DFT results

Crystal & Symmetry & Theory & Lattice constant a [Å] & Lattice constant b [Å] & Lattice constant c [Å] \\
\hline
InSc$_2$N$_3$ & C2/m, monoclinic & GGA-PBEsol & 16.60 & 3.212 & 5.560 \\